DFT (r2SCAN) run on La3Au4Zn2 (space group C2/m, No. 12) finished: density of states at the Fermi level with spin-orbit coupling = 0.68 per eV per atom
DFT (r2SCAN) run on LaIr2In7 (space group I4/mmm, No. 139) finished: density of states at the Fermi level with spin-orbit coupling = 0.52 per eV per atom
DFT (r2SCAN) run on Ba2Pt4InSb3 (space group P-4m2) finished: density of states at the Fermi level with spin-orbit coupling = 0.52 per eV per atom
DFT (r2SCAN) run on Ti3NiIr2In2Ga (space group Amm2) finished: density of states at the Fermi level with spin-orbit coupling = 0.24 per eV per atom